Simulation summary

- Li2Pb3Br8 (space group C2/m): r²SCAN+rVV10 electron density of states mass 0.76 m_e, effective density of conduction states at 300 K 1.7e+19 per cm³, distance to the next conduction band 0.55 eV, hole mass 1.3 m_e, hole density of states mass 1.6 m_e, effective density of valence states at 300 K 5.2e+19 per cm³
- monoclinic PtGeO4 (space group P2/m): r2SCAN meta-GGA electron density of states mass 0.97 m_e, effective density of conduction states at 300 K 2.4e+19 per cm³, distance to the next conduction band 2.55 eV, hole mass 1.5 m_e, hole density of states mass 3.3 m_e, effective density of valence states at 300 K 1.5e+20 per cm³
- LaTaN3 (space group Cm): r2SCAN meta-GGA electron density of states mass 0.88 m_e, effective density of conduction states at 300 K 2.1e+19 per cm³, distance to the next conduction band 1.07 eV, hole mass 2.5 m_e, hole density of states mass 4.4 m_e, effective density of valence states at 300 K 2.3e+20 per cm³
- orthorhombic SiO2 (space group C222_1): r2SCAN meta-GGA electron density of states mass 0.55 m_e, effective density of conduction states at 300 K 1e+19 per cm³, distance to the next conduction band 2.21 eV, hole mass 2.8 m_e, hole density of states mass 6.9 m_e, effective density of valence states at 300 K 4.5e+20 per cm³